Calculations on In hopping between interstitial positions in tantalum mononitride (#189) with r2SCAN meta-GGA (remark: not checked against measurements; may not be converged with the cell's size) yield a formation energy of the highest transition state for In migration, referenced to bulk In of 14.88 eV.